Calculated properties

[DFT-PBEsol] Pd3Ag2Al [C2/m], Tl substituting for Al, 1 in 6: electronic DOS in a window of about ±0.4 eV centered on the Fermi energy = 0.266 states/eV per atom
[DFT-PBEsol] GaRhSr [P4/nmm, no. 129], (101)-oriented surface, 7.5 Å thick layer: electronic DOS in a window of about ±0.2 eV centered on the Fermi energy = 0.725 states/eV per atom
[DFT-r2SCAN] NaVO2F2 [P21]: cell parameter a = 6.378 Å, unit-cell parameter b = 3.533 Å, lattice constant c = 7.149 Å
[MACE-MPA-0 (machine-learned potential)] Co₃Ti₄ [R-3, no. 148], Hf_Ti (next to 7 Co and 7 Ti), 1 in every 16 substituted: ΔE_sub = 0.14 eV
[DFT-HSE06] ScCa₂O₃, (001)-oriented slab, t_film ≈ 10 Å, surface ∥ parent {110}_cubic, outermost Ca → Sr: WF = 3.21 eV
[OFR2] ordered Sr₀.₇₅Ca₀.₂₅FeO₃ [Amm2, no. 38], K_Sr (site 3 of 3), 1 in every 6 substituted (remark: doubtful): total magnetization of the cell = 25.84 μ_B
[DFT-r2SCAN] OsBeSi [I4mm, no. 107], N_Si, 1 in every 9 substituted: cell parameter a = 2.989 Å, lattice constant c = 7.605 Å, average distance from the dopant site to its 10 nearest neighbors = 2.495 Å, change in average atomic volume = 0.018 %
[DFT-r2SCAN] In₃Ag₇ [C2/m, no. 12], (100)-oriented surface, 21.9 Å thick layer: electronic DOS in a window of about ±0.2 eV centered on the Fermi energy = 0.296 states/eV per atom
[DFT-r2SCAN] Ca3STe2 [P-3m1], (11-20) surface, 4.3 Å film: CBM depth below vacuum = 2.13 eV
[PBEsol+DMFT] Mo₂Nb [P-3m1, no. 164], (10-10)-oriented surface, 7.8 Å thick layer: long-time d-shell moment in the paramagnet (maximum over sites) = 0.144 μ_B, maximum instantaneous local moment of a d shell = 1.819 μ_B, QP mass enhancement = 1.122
[DFT-HSE06] monocalcium aluminate (CaAl₂O₄) [P2₁/m, no. 11], (010)-oriented surface, 9.4 Å thick layer: ionization energy = 6.36 eV
[DFT-PBEsol] Sc₃GeS₂ [Immm, no. 71]: mean atomic volume = 18.1 A^3/atom
[DFT-PBEsol] MgHg3SeTe3 [R3m], (11-20) surface, 4.5 Å film: CBM depth below vacuum = 3.76 eV
[r2SCAN+SOC] NaBaHgBi [F-43m], (110) surface, 5.7 Å film: calculated direct band gap = 1.035 eV
[DFT-r2SCAN] Sc3Pd2Zn3 [P-62m], neutral Pd interstitial, 24-atom cell, from the pure elements: formation enthalpy = -1.51 eV
[DFT (LDA)] LuH2Br, neutral Br vacancy in a sheet, 32-atom cell (remark: doubtful: the moment doesn't fit the electron count, so bands are partly filled on this k-mesh): total magnetization of the cell = 0.818 μ_B, largest local spin magnetic moment μ_spin = 0.099 μ_B